DFT results

Zn2MgWO6 (P21/c); SevenNet-l3i5 (machine-learned potential); volume per atom: 10.9 Å3/atom
NiAg2Cu2Ir2 (P1), Cm order with 46% unlike pairs; r2SCAN; volume per atom: 13.8 Å3/atom